Simulation summary

rhombohedral Ca$_{2}$N [R-3m], (11-20) face, film 3.6 angstroms in thickness; DFT-PBEsol; γ$_{surf}$: 0.68 J m⁻²
tetragonal AlGaB$_{2}$As$_{4}$ [P-42m]; DFT-PBEsol (remark: doubtful); mean electronic dielectric constant ε$_{∞}$: 12.70; mean long-wavelength refractive index: 3.563
tetragonal PtAl [P4/mmm]; WC; density of states within about 0.2 eV of the Fermi energy: 0.345 states/eV per atom; average Fermi velocity: 8.842 10⁵ m/s
rhombohedral GaAlNP [R3m], (11-20) face, film 7.0 angstroms in thickness; DFT-r2SCAN; EA: 4.05 eV
1T-PtSe$_{2}$, P atom occupying a Se lattice site ($\mathrm{P_{Se}}$), 1 out of 18; PBE+D3(BJ); ΔE$_{sub}$: 0.23 eV
monoclinic ordered Cs$_{0.25}$Rb$_{0.75}$O [C2]; RPBE; formation enthalpy: -1.03 eV/atom
α-AlF3 [R-3c]; DFT-r2SCAN; length of lattice vector a: 4.873 Å; c: 12.48 Å [expt.: a = 4.92, c = 12.48 Å (D0_14)]
MgZnSnO4 [Imma]; MACE-MPA-0 (machine-learned potential); Hill shear modulus: 58.74 GPa; Hill-averaged Young's modulus: 156.0 GPa
tetragonal Sr$_{2}$ZrSnO$_{6}$ [P4/mmm]; MACE-MPA-0 (machine-learned potential); volume per atom: 14.3 Å³ per atom
orthorhombic In$_{2}$GaAlP$_{4}$ [Pmm2], neutral P vacancy ($\mathrm{V_{P}}$) (next to 2 Ga and 2 In), supercell size: 32 atoms; DFT-PBEsol; mean radial shift ⟨Δr⟩ of the defect's first neighbours (negative if inward): -0.182 Å; largest atomic shift in the host crystal: 0.488 Å
BiBr3 [C2/m], sheet, 1 layer; HSE06@PBE; calculated E$_{g}$^dir: 3.925 eV
hexagonal ordered AlSe$_{0.5}$S$_{0.5}$ [P6$_{3}$mc], sheet, thickness of 2 layers; PBE+D3(BJ); hole eff. mass (directional harmonic avg.): 4.472 mₑ
tetragonal Ga$_{3}$AsSb$_{2}$ [I-4m2], (100) face, film 6.3 angstroms in thickness; SCAN; work function φ: 4.70 eV
SrZnPF, (100) film, ~8 Å thick; DFT-PBE; EA: 2.57 eV
SrCdSnH2 [P3m1], (11-20) surface, 11.9 Å film; DFT (LDA) (remark: doubtful: it includes the strain energy of another functional's geometry); γ$_{surf}$: 0.72 J m⁻²
orthorhombic Ca$_{2}$Cu$_{6}$P$_{5}$ [Fmmm], Hf atom occupying a Ca lattice site ($\mathrm{Hf_{Ca}}$), 1 out of 4; rev-vdW-DF2 (remark: doubtful: it includes the strain energy of another functional's geometry); ΔE$_{sub}$: 2.20 eV